InGaAlP3 (P63mc) | PBEsol | lowest optical phonon at the zone centre (negative if imaginary) 37.87 cm⁻¹
MgCdSSe (Pmm2), under 0.5 GPa pressure | r2SCAN | lowest optical phonon at the zone centre (negative if imaginary) 65.73 cm⁻¹ | mean lattice thermal conductivity at 300 K 9.578 W/(m K) | mean lattice thermal conductivity at 300 K with a single isotope of each element 9.951 W/(m K)
hexagonal diamond Si (P63/mmc), (0001) in-plane biaxial strain of +1.5%, no out-of-plane cell relaxation | PBEsol | lowest optical phonon at the zone centre (negative if imaginary) 97.08 cm⁻¹
CCl2F2 (Fdd2) | MACE-MPA-0+D3(BJ) (machine-learned potential) (remark: doubtful: it relaxed to a cell whose proportions differ from the given one's by over 8%) | lowest optical phonon at the zone centre (negative if imaginary) 21.65 cm⁻¹